Ga2Ti6BC (space group C2/m) was studied in LDA (remark: doubtful: it includes the strain energy of another functional's geometry), where its mixing energy relative to Ti3GaC and Ti3GaB in the Cmcm structure equals 3.501 meV atom⁻¹.